DFT results

MoTi3C4(11-20) surface (No. 166), thickness t = 7.6 Å; PBEsol; surface energy 3.6 J/m2
Pd3Co11 (No. 156), Ni_Pd defect (site 3 of 3), 16.7% Ni doping; PBEsol; density of states within about 0.4 eV of the Fermi level 0.947 states/eV per atom; spin polarisation near the Fermi level -54.74 %; net spin moment of the cell 38.42 μB; largest spin moment on one atom 1.785 μB